{"formula": "V₂Mo₃S₁₀", "sg": "Cmcm, No. 63", "xc": "r2SCAN+rVV10", "remark": "the magnetic order is undecided", "largest atomic moment [μB]": 0.78, "magnetisation [T]": 0.06, "size of the spin polarisation at Fermi level [%]": 8, "lead of parallel spins over the best other order [meV per magnetic atom]": 0.0}
{"formula": "HfTiMn4", "sg": "R3m", "case": "double counting: fixed, bands: r2scan, kelvin: 600", "xc": "r2SCAN+DMFT at 600 K with a fixed double counting, paramagnetic", "paramagnet's gap by DMFT [eV]": 0.0, "paramagnet's largest lasting local moment along one axis by DMFT [μB]": 0.90, "largest instantaneous local moment along one axis by DMFT [μB]": 2.23}
{"formula": "Ag₂TaSbO₆", "sg": "Imma, No. 74", "xc": "r2SCAN", "shear modulus [GPa]": 73, "Young's modulus [GPa]": 187}
{"formula": "CaAg₂VO₄", "sg": "P1̄, No. 2", "case": "spin-restricted", "xc": "r2SCAN+U", "volume [Å³/atom]": 14.8}
{"formula": "Sc₂CS(101̄4) surface", "sg": "R3̄m, No. 166", "xc": "r2SCAN+rVV10", "work function [eV]": 4.07}
{"formula": "Nb₈Fe₁₅Ru", "sg": "R3̄m, No. 166", "xc": "PBEsol", "remark": "the magnetic order is undecided", "net moment [μB/atom]": 0.00}
{"formula": "BiNbSe4", "sg": "P2/c", "xc": "r2SCAN+rVV10", "density [g/cm³]": 6.37, "energy above competing phases [meV/atom]": 75, "cohesive energy [eV/atom]": 3.98}
{"formula": "Mn2FeS3", "sg": "P4/nmm", "case": "double counting: following, bands: pbesol, kelvin: 600", "xc": "PBEsol+DMFT at 600 K, paramagnetic", "paramagnet's gap by DMFT [eV]": 0.0, "paramagnet's largest lasting local moment along one axis by DMFT [μB]": 4.76, "largest instantaneous local moment along one axis by DMFT [μB]": 4.78}